DFT results

crystal; space group; functional; net magnetic moment μ [μB per atom]
La2LuB3N6; P-1; r2SCAN+rVV10; 0.00
Co5Zn4; I4/mmm; DFT-r2SCAN; 0.89
N2VZn; Pna21, orthorhombic; DFT-r2SCAN; 0.25
CuO3Sn; P21/c, monoclinic; r2SCAN+rVV10; 0.00